Calculated properties

Crystal & System & Theory & Remark & Conduction band minimum below the vacuum level [eV] \\
\hline
GaN & sheet & revPBE+D3 & - & 2.71 \\
Bi3 S2 Sb3 Se1 Te6 & sheet & LDA & doubtful & 4.34 \\
Se4 Ti1 Zr1 & sheet, +1% biaxial strain in its plane & MS2 & - & 5.37 \\
MoSSe & sheet & rSCAN & - & 4.26 \\
TiS2 & sheet, on the lattice of TiSe2 & HSE03 & - & 5.54 \\
SnPS3 & sheet & optB86b-vdW & - & 4.35 \\
Sb2S3 & sheet, -0.75% biaxial strain in its plane & PBEsol & - & 4.20 \\
I1 In1 Te1 & sheet, +1.5% uniaxial strain along a shortest lattice vector & PBE & - & 4.29 \\
Cu1 I1 & sheet, +1.5% uniaxial strain in its plane, at right angles to a shortest lattice vector & PBEsol+D3(BJ) & - & 2.56 \\
S1 Se1 W1 & sheet, on the lattice of TiSSe & PBEsol & doubtful & 4.75 \\
Bi2 Ge1 Te4 & sheet & PW91 & - & 4.29 \\
Hf4 S10 Zr1 & sheet, +3% uniaxial strain in its plane, at right angles to a shortest lattice vector & LDA & - & 5.43 \\
Bi2 Ge1 Se2 Te2 & sheet & PBE & doubtful & 4.17 \\
Se1 Te1 V1 & sheet, +1% uniaxial strain along a shortest lattice vector & r²SCAN+rVV10 & - & 5.08 \\
S1 Se1 Sn1 & sheet & LDA & - & 5.44 \\
Ti2N2ClBr & sheet, on the lattice of Zr2N2ClBr & PBE & doubtful & 5.86 \\
PbBi2Se4 & sheet, +2% uniaxial strain in its plane, at right angles to a shortest lattice vector & WC & - & 5.21 \\
InS & sheet & revTPSS & - & 4.40 \\
WTe2 & sheet & rSCAN & - & 3.79 \\
Ga1 In1 Te2 & sheet & PW91 & - & 4.08 \\
Mo2 S3 Se1 & sheet, -1% biaxial strain in its plane & MS2 & doubtful & 3.82 \\
GaTe & sheet & HSE06@PBE & - & 3.52 \\
Ca1 I2 & sheet & rSCAN & - & 2.74 \\
Br6 Sn1 Zn1 & sheet & PBE & - & 5.18 \\